{"compound": "CaBaPCl", "space_group": "R3m", "method": "HSE06", "calculated energy gap [eV]": 2.0}
{"compound": "Ti6MnS12", "space_group": "C2/m", "method": "HSE06", "calculated energy gap [eV]": 0.0}
{"compound": "CaRuCu", "space_group": "Imma", "method": "r2SCAN", "calculated energy gap [eV]": 0.0}
{"compound": "Ni2Pr7Si5", "space_group": "Pnma", "method": "r2SCAN", "remark": "4f levels left out", "calculated energy gap [eV]": 0.0}
{"compound": "Mg2GaO5B", "space_group": "Pbam", "method": "HSE06", "calculated energy gap [eV]": 6.1}
{"compound": "RbCa2CeCl8", "space_group": "P2/m", "method": "HSE06", "calculated energy gap [eV]": 4.9}
{"compound": "MgRh2SnO6", "space_group": "R3", "method": "r2SCAN", "calculated energy gap [eV]": 1.6}
{"compound": "CuYCaS3", "space_group": "Pnma", "method": "HSE06", "calculated energy gap [eV]": 2.2}
{"compound": "WO5P", "space_group": "C2/c", "method": "HSE06", "calculated energy gap [eV]": 1.0}
{"compound": "C8H9N3O2", "space_group": "P-1", "method": "HSE06", "calculated energy gap [eV]": 4.3}
{"compound": "Ca4AsS2Br", "space_group": "I4/mmm", "method": "HSE06", "calculated energy gap [eV]": 2.1}
{"compound": "Fr2TlCuBr6", "space_group": "Fm-3m", "method": "HSE06", "calculated energy gap [eV]": 0.0}
{"compound": "Ag2BaSiSe2S2", "space_group": "C2", "method": "HSE06", "calculated energy gap [eV]": 1.6}
{"compound": "BiLiCs2Br6", "space_group": "Fm-3m", "method": "r²SCAN+rVV10", "calculated energy gap [eV]": 3.3}
{"compound": "Y3O3S", "space_group": "R-3", "method": "GW (G0W0@r²SCAN)", "calculated energy gap [eV]": 1.8}
{"compound": "Ca2Rb2CsBr7", "space_group": "I4/mmm", "method": "r²SCAN+rVV10", "calculated energy gap [eV]": 4.9}